1. the reaction Mo((CH3)3CN)(N(CH3)2)2* → Mo((CH3)3CN)(N(CH3)2)* + N(CH3)2* on Mo(321): RPBE//rev-vdW-DF2 (remark: this method puts whole depositions too far uphill; a ligand is bound by another atom than usual) reaction energy E_rxn, non-interacting separate adsorbates -1.74 eV
2. reaction Al(C2H5)(Cp)* → Al(C2H5)* + (Cp)* on Al/Rh-terminated RhAl(110): optB88-vdW//rev-vdW-DF2 (remark: this method puts whole depositions too far uphill) reaction energy E_rxn, non-interacting separate adsorbates -0.03 eV
3. Nb(110) with 0.8 Cl per nm² on its terrace, etch step *NbOCl + *Cl → NbOCl2(g) (the Nb is an adatom, and takes Cl from the terrace), 1.23 nm² cell: RPBE//r2SCAN+rVV10 (remark: not checked against measurements) reaction energy with the adsorbed products as the final state 0.33 eV
4. the reaction OCHNCHO* → CHNCHO* + O* on Cu(111): rev-vdW-DF2 (remark: not checked against measurements) reaction energy E_rxn, non-interacting separate adsorbates 1.89 eV
5. amorphous HfO₂ film surface with an areal OH density of 6.7/nm², reaction MoCl5 → MoCl4* + Cl* at a full inhibitor layer of butanethiol (bound by BuSH + OH* → C4H9S* + H2O; 3.3 per nm²), slab cell with a surface area of 1.19 nm²: HSE06-D3(BJ)//r2SCAN+rVV10 (remark: not checked against measurements; one patch of a glass that a learned potential made; other bonds change too) ΔE, separated reactants → adsorbed products -0.97 eV
6. bond scission of adsorbed SiHF₃ that gives SiF₃* and H* on rhodium (211): rev-vdW-DF2 (remark: not checked against measurements) reaction energy E_rxn, non-interacting separate adsorbates -1.46 eV
7. *CNC(CH₃)NC + *O → *CNC(CH₂)NC + *OH on Ru(0001): optB88-vdW//rev-vdW-DF2 (remark: not checked against measurements) reaction energy E_rxn, non-interacting separate adsorbates 0.94 eV
8. reaction Cu(hfac)2* → Cu(hfac)* + hfac* on Al-terminated θ-CuAl2(001), hfac: hexafluoroacetylacetonate: optB88-vdW//rev-vdW-DF2 (remark: this method puts whole depositions too far uphill; the surface itself rearranges) reaction energy E_rxn, non-interacting separate adsorbates -1.30 eV
9. a-SiBCN containing 8 at.% H (Si₂₈B₂₄N₅₄C₈H₁₀ cell), reaction Si-N + H2 → Si-H + H-N of one molecule with one Si-N bond, one typical site with d(Si–N) = 1.75 Å, CN(attacked Si) = 4 N, CN(leaving N) = 1 B + 2 Si, angles at N = 109° and 129° to this bond: PBE0-D3(BJ) on r2SCAN+rVV10 geometries (remark: the same calculation in r2SCAN+rVV10 missed its lab check on reaction energies; the glass is a bond-switching model; other bonds change too; this glass's gap and easiest reactions may be those of defects; the attacked bond doesn't fully break) overall reaction energy from the free gas molecule and guest-free glass to the product (negative if downhill) 1.67 eV
10. pristine TiN(100), reaction RuO4 → RuO3* + O* at a full inhibitor layer of butanethiol (bound by BuSH → C4H9S* + ½ H2; 5.6 per nm²), slab cell with a surface area of 1.78 nm²: optB88-vdW//r2SCAN+rVV10 (remark: not checked against measurements; a surface atom is drawn up, over an unknown barrier; other bonds change too; the inhibitors move aside, over an unknown barrier; the reference layer relaxed to a lower form) ΔE, separated reactants → adsorbed products -3.99 eV
11. decomposition of chemisorbed or physisorbed CH₂NH to surface-bound CH₂N and H on Hf/N-terminated HfN(100): r2SCAN+rVV10//rev-vdW-DF2 (remark: not checked against measurements; the program warned about an electronic state) reaction energy E_rxn, non-interacting separate adsorbates 0.41 eV
12. reaction Mo((CH3)3CN)2(N(CH3)2)2* → Mo((CH3)3CN)2(CH3NCH2)(N(CH3)2)* + H* on Si-terminated hexagonal MoSi2(10-11): RPBE//rev-vdW-DF2 (remark: this method puts whole depositions too far uphill) reaction energy E_rxn, non-interacting separate adsorbates -0.39 eV
13. NH₃* + Cl* → NH₂* + HCl* step on the (100) surface of CoSi with mixed Co/Si termination: r2SCAN+rVV10//rev-vdW-DF2 (remark: not checked against measurements; the energy of spin polarization is rev-vdW-DF2's; the slab's lower magnetic state isn't used) reaction energy E_rxn, non-interacting separate adsorbates 1.04 eV
14. the reaction CCHCH2CHCCH2CH2CHO* + O* → CCHCH2CHCCH2CH2CO* + OH* on Ir(111): rev-vdW-DF2 (remark: not checked against measurements) reaction energy E_rxn, non-interacting separate adsorbates -0.53 eV
15. bond scission of adsorbed AlCl₂ that gives AlCl* and Cl* on cobalt (0001): r2SCAN+rVV10//rev-vdW-DF2 (remark: this method puts whole depositions too far uphill) reaction energy E_rxn, non-interacting separate adsorbates -0.41 eV
16. the reaction Al(Me-amd)(C2H5)* → Al(C2H5)* + Me-amd* on Al-terminated RuAl(100), Me-amd: N,N'-dimethylacetamidinate: rev-vdW-DF2 (remark: this method puts whole depositions too far uphill) reaction energy E_rxn, non-interacting separate adsorbates 0.36 eV
17. amorphous Si₃N₄ with surface densities of 4.3 NH₂ and 4.3 NH per nm², reaction N-H* + HfCl4 → N-HfCl3* + HCl at a full inhibitor layer of butyltrihydroxysilane (bound by Si(nBu)(OH)3 + NH2* → SiC4H11O3* + NH3; 3.4 per nm²), less one molecule per cell,, slab cell with a surface area of 1.16 nm²: optB88-vdW//r2SCAN+rVV10 (remark: not checked against measurements; its edge-sharing tetrahedra may be unusually reactive; one patch of a glass that a learned potential made; the reference layer relaxed to a lower form; the slab has a lower form) ΔE, separated reactants → adsorbed products -0.06 eV
18. dissociation of adsorbed cyclo[CH₂CH₂CH₂CH₂CH₂] into cyclo[CH₂CH₂CH₂CH₂CH]* and H* on W(110): optB88-vdW//rev-vdW-DF2 (remark: not checked against measurements) reaction energy E_rxn, non-interacting separate adsorbates -0.52 eV
19. Al(N(CH₃)₂)(CH₃)₂* → Al(CH₃)₂* + N(CH₃)₂* on the Al-terminated Al₃Ti(110) surface: optB88-vdW//rev-vdW-DF2 (remark: this method puts whole depositions too far uphill) reaction energy E_rxn, non-interacting separate adsorbates 0.07 eV
20. CH₃NCH(a) → CH₂NCH(a) + H(a) on the Si-terminated (111) face of CoSi₂: r2SCAN+rVV10//rev-vdW-DF2 (remark: not checked against measurements) reaction energy E_rxn, non-interacting separate adsorbates 0.55 eV
21. otherwise bare Si(001)-2×1 with a single-atomic-layer Ge termination, reaction SiHCl2* → SiCl2* + H* (decomposition of an adsorbed fragment; the group's H moves to a surface Ge atom that is two bonds from its site, and its Si atom bonds to a surface Ge atom that is three or more bonds from its site) at the two atoms of one dimer (Ge-SiHCl2 and Ge-H), lateral cell area of 2.36 nm²: HSE06-D3(BJ)//r2SCAN+rVV10 (remark: not checked against measurements; a bare dimer is flat rather than buckled in some state) reaction energy (negative = exothermic) 1.62 eV, reaction energy for forming the product at the most favourable site found -0.36 eV
22. clean amorphous Al₂O₃, reaction Hf(NEtMe)4 → Hf(NEtMe)3* + NEtMe* (Hf(NEtMe)4 = tetrakis(ethylmethylamido)hafnium), slab cell with a surface area of 1.11 nm²: r2SCAN+rVV10 (remark: not checked against measurements; one patch of a glass that a learned potential made) ΔE, separated reactants → adsorbed products -3.34 eV
23. amorphous SiO2 with 4.1 OH per nm², reaction Ru(C6H6)(chd) → Ru(C6H6)* + chd (Ru(C6H6)(chd) = (benzene)(1,3-cyclohexadiene)ruthenium) at a full inhibitor layer of bis(dimethylamino)dimethylsilane (bound by SiMe2(NMe2)2 + H* → SiC4H12N* + C2H7N; 2.1 per nm²), 1.45 nm² cell: optB88-vdW//r2SCAN+rVV10 (remark: not checked against measurements; includes a rearrangement of the surface; one patch of a glass that a learned potential made; the slab has a lower form) reaction energy from the separated reactants to the separated products 3.33 eV
24. *CH₃N(C)CH₂CN(CH₂)CH₃ + *O → *CH₃N(C)CH₂CN(CH)CH₃ + *OH on Ni(111): rev-vdW-DF2 (remark: not checked against measurements) reaction energy E_rxn, non-interacting separate adsorbates 0.16 eV
25. the reaction Ni(Me-amd)* → Ni* + Me-amd* on Al/Ni-terminated NiAl(110) precovered with 4.3 CN per nm², 0.94 nm² cell, Me-amd: N,N'-dimethylacetamidinate: RPBE//rev-vdW-DF2 (remark: this method puts whole depositions too far uphill; the surface itself rearranges; the layer rearranges into a higher form than its reference, and a lower one may exist; the search may have missed a lower arrangement of the layer) reaction energy E_rxn, non-interacting separate adsorbates -0.60 eV
26. a-CaMgSi₂O₆, reaction Mg-O + H2O → Mg-OH + H-O of one molecule with one Mg-O bond, at one 2.01 Å bond picked as typical, with the attacked Mg bonded to 6 O, and the leaving O to 1 Si, 2 Mg and 1 Ca at angles of 100°, 110° and 126° to the bond: PBE0-D3(BJ) on r2SCAN+rVV10 geometries (remark: the same calculation in r2SCAN+rVV10 missed its lab check on reaction energies; a learned potential made the glass; other bonds change too; the search is unsure in glasses with a metal; the attacked bond doesn't fully break) overall reaction energy from the free gas molecule and guest-free glass to the product (negative if downhill) 0.75 eV
27. a-Si₂N₂O slab carrying 1.7 NH₂, 3.4 OH and 3.4 NH per nm² of surface, etch step (*NH)2(*O)SiF + HF(g) → (*NH)2SiF2 + *OH (HF breaking the Si-O back bond), reactant geometry at the Si center: r(Si-F) = 1.59 Å, r(Si-O) = 1.64 Å, r(Si-N) = 1.69, 1.71 Å, the 1.64 Å bond dissociates, in-plane cell area 1.18 nm²: r2SCAN+rVV10 (remark: not checked against measurements; its edge-sharing tetrahedra may be unusually reactive; one patch of a glass that a learned potential made; one site of one small amorphous model; the surface is metastable, as it has a lower form) reaction energy ΔE_r (product relative to isolated reactants) -0.76 eV
28. reaction SiH* → H* + Si* on Si-terminated MnP-type RhSi(011) (axes b < a < c): r2SCAN+rVV10//rev-vdW-DF2 (remark: not checked against measurements) reaction energy E_rxn, non-interacting separate adsorbates -0.21 eV
29. SiCl₃CH₃(a) → SiCl₂CH₃(a) + Cl(a) on the Si-terminated (10-12) face of NbSi₂: rev-vdW-DF2 (remark: not checked against measurements) reaction energy E_rxn, non-interacting separate adsorbates -0.92 eV
30. hydroxylated β-Ga2O3(010), with 5.8 terminal OH and 5.8 bridging OH per nm², reaction O-H* + Sn(tBu)(NMe2)3 → O-Sn(tBu)(NMe2)2* + HNMe2 (first ligand exchange), 1.37 nm² cell: rev-vdW-DF2//r2SCAN+rVV10 (remark: not checked against measurements; other bonds change too) reaction energy from separated reactants to separated products -1.24 eV, reaction energy from separated reactants to adsorbed products, before desorption -1.26 eV
31. porous organosilicate glass (SiCOH) with two methyl groups to three Si (modelled as Si27C18O45H54), reaction Si-O + HBr → Si-Br + H-O of one molecule with one Si-O bond, at one 1.63 Å bond picked for a low product, with the attacked Si bonded to 3 O and 1 C, and the leaving O to 2 Si at an angle of 151° to the bond: rev-vdW-DF2 on r2SCAN+rVV10 geometries (remark: the same calculation in r2SCAN+rVV10 missed its lab check on reaction energies; the glass is a bond-switching model) overall reaction energy from the free gas molecule and guest-free glass to the product (negative if downhill) -0.21 eV
32. SiHI(a) → SiH(a) + I(a) on the Si-terminated (10-12) face of TaSi₂: r2SCAN+rVV10//rev-vdW-DF2 (remark: not checked against measurements; the surface itself rearranges) reaction energy E_rxn, non-interacting separate adsorbates -0.65 eV